Simulation summary

When chromium dissolved at low concentration in yttrium chromium silicide (Y₂₀CrSi₁₁) (Amm2, #38) is calculated with r2SCAN, the enthalpy of solution of the dopant is 1.03 eV, the dissolution energy per dopant atom at saturation is 1.03 eV, the ΔV per solute atom is 6.0 Å^3 and the Eb (solute–vacancy) is 0.02 eV.